Q: What does r2SCAN molecular dynamics give for the recoil ejection of F from the surface of (111) face of silicon with F at a coverage of 7.8 nm⁻² substituting for H in an original termination of one H per outermost atom (T = 0 K, cell area A = 1.15 nm², E$_{recoil}$ = 6.778 eV, outward and ⊥ surface, outermost F bound to 1 surface Si, single trajectory)?
A: The peak pull-back force F$_{max}$(F) is 4.35 eV/Å, the upward displacement of the F atom at maximum force is 0.53 Å, the polar emission angle as the F comes clear of the surface is 0 deg, the lateral kinetic energy of the F atom as it clears the surface is 0.00 eV, the slab kinetic energy as the F atom clears the surface is 0.25 eV and the maximum displacement magnitude among slab atoms when the F recoil has just cleared the surface is 0.58 Å.